We ran rev-vdW-DF2 on Ta adatom on free-standing monolayer 2H-WS2 and found that its most stable charge state for EF at midgap is 0.00 e.
We ran LAK on r2SCAN geometries on an O atom (bonded to 1 Ga and 3 Zn at 1.83 to 2.32 Å) in In-Ga-Zn oxide (amorphous, 1:1:4 metal atomic ratio) (defect-free, melt-quenched sample 5) (remark: such values missed their lab check; a learned potential made the glass) and found that its electric quadrupole coupling constant C_Q of the O-17 nucleus is -2.61 MHz.
We ran RPBE on rescaled rev-vdW-DF2 geometries on diffusion of P toward the bulk at the Co/Si-terminated CoSi2(110) surface (P coverage 1.2 atoms/nm², from the most stable surface site to the most stable subsurface site up to 2.15 Å deep) (remark: not checked against measurements; the saddle leads to a state with a displaced host atom) and found that its overall activation barrier Ea (not ZPE-corrected) is 3.41 eV.
When the 15 O atoms (those within 4 Å of the defect) at an O vacancy holding one H (charge -1; as H on metal; the missing O was bonded to 1 In, 1 Ga and 2 Zn; nearest metals Zn at 1.9 Å, Zn at 2.0 Å, Ga at 2.0 Å, In at 2.2 Å and Zn at 2.8 Å) in In-Ga-Zn oxide (amorphous, 1:3:6 metal atomic ratio) is calculated with r2SCAN (remark: not checked against measurements; a learned potential made the glass; it may ionize in a larger cell; metals trap two of the electrons, and in HSE06 such forms are almost never as stable as charge +1; without the cell's charged background, about 0.2 eV higher per unit of positive charge), the site-averaged initial-state O 1s CLBE shift relative to the same sites without the defect is -0.11 eV.
When an ordered monolayer of the sulfonic acid C18H38O3S (R-SO3H → RSO3* + H*, R = octadecyl, H* on a surface anion) on bare tetragonal SrTiO3(001), TiO2-ended (coverage 4.95 molecules nm⁻², 3 per surface cell) is calculated with rev-vdW-DF2, the n(gauche) for the tail bonds is 0 per cell, the average number of bonds to the surface is 1.33 per molecule and the mean d(O_mol–Ti_surf) is 2.01 Å.
We ran harmonic transition-state theory on rev-vdW-DF2 on the surface reaction Si3H8* → SiH3SiH2SiH2* + H* on silicon-terminated NbSi2(10-12) precovered with 7.8 CH3O/nm² (simulation cell of 1.53 nm² in the surface plane) (remark: this method missed its lab check on clean surfaces' barriers; the surface itself rearranges; the layer rearranges into a higher form than its reference, and a lower one may exist; the barrier may be too high, as the path starts above the reactants' lowest state) and found that its log10 of the backward rate constant in site⁻¹ s⁻¹ at 300 °C and unit coverages is -0.4.
We ran HSE06 ΔSCF on r2SCAN+rVV10 geometries on a Cl atom (bonded to Hf; one of 4 alike) of intact adsorbed HfCl4 on (0001)-oriented β-Si3N4 with 6.0 F per nm² and 6.0 NH per nm² (surface coverage 0.67 nm⁻²) (remark: not checked against measurements) and found that its Cl 2p3/2 core-level shift (CLS) from the line of Cl bound to Hf in gas-phase HfCl4 is -1.44 eV.
When Cl_C at the C core of the basal-plane 90° Shockley partial dislocation in SiC [P6_3mc] (4H polytype, Burgers vector 1/3⟨1-100⟩, line along ⟨11-20⟩, glide plane (0001), core structure: glide set, with the double-period reconstruction, one defect per 12.3 Å of line) is calculated with HSE06 on r2SCAN geometries (remark: not checked against measurements), the stable q (core site, EF − EV = Eg/2) is 1 e, the most stable charge state in the bulk with the Fermi level at mid-gap is 3 e, the ε(+2/+1) − E_VBM,bulk at the core is 1.38 eV, the ε(+1/0) − E_VBM,bulk at the core is 2.37 eV, the ε(0/-1) − E_VBM,bulk at the core is 2.46 eV and the charge transition level ε(+3/+2) in the bulk, relative to the VBM is 1.85 eV.
We ran r2SCAN on zinc diffusion by exchange with a vacancy in Ni2Al3 [P-3m1] (occupying the Ni lattice site, associated with a missing Ni atom) and found that its Bader atomic charge of zinc in the transition-state configuration is -1.58 e, its μ(Zn) at the transition state is 0 μ_B, its saddle-point relaxation volume is 10.1 Å3, its d_min(Zn-Al) at the TS is 2.46 Å and its d_min(Zn-Ni) at the TS is 2.65 Å.
We ran r2SCAN on diffusive transport of tantalum along the Σ5[001](210) symmetric tilt GB in molybdenum (bcc) (remark: this method missed its lab check; may depend on the cell's width) and found that its energy of the Ta_Mo–V_Mo pair relative to the most stable Ta state there is 0.56 eV.
When an interstitial hydrogen atom adjacent to a scandium-on-zirconium substitution in monoclinic ZrO2 [P2_1/c] (charge -1, spin 1/2, about C1 symmetry, nucleus: Sc with 7 O at 2.09 to 2.23 Å and 1 H at 2.27 Å, part of the defect, 4.18 Å from the atom with the most spin) is calculated with HSE06 (remark: transition-metal guests' couplings missed their lab check; this charge is never the stable one), the Fermi contact hyperfine coupling of ⁴⁵Sc is 1.22 MHz and the ⁴⁵Sc dipolar hyperfine coupling constant T (A∥ = a_iso + 2T) is 0.44 MHz.
We ran r2SCAN+rVV10 on polar orthorhombic HfO2 (space group Pca2_1) with 3.12% of the cations replaced by Sr and 3.12% by Mo (fully relaxed, one Hf30SrMoO64 SQS, uniform shift-across (SA) switching path through Pbcm, O passing through the cation planes) and found that its V/N_cation at the transition state is 32.64 Å3 and its theoretical energy gap (at the transition state) is 2.06 eV.